Simulation summary

C5H11CuNO7S in P21, no. 4 by r2SCAN+rVV10 shifted to the HSE06 gap => refractive index n at 28° from [100] (λ = 589 nm) 1.65, b-axis refractive index at 589 nm 1.67, index of refraction at 589 nm for light polarized 41° from the c-axis 1.71
FrCuO2 in Cmcm by r2SCAN shifted to the HSE06 gap => refractive index at 589 nm for light polarized along a 1.65, b-axis refractive index at 589 nm 1.99, nc(589 nm) 2.22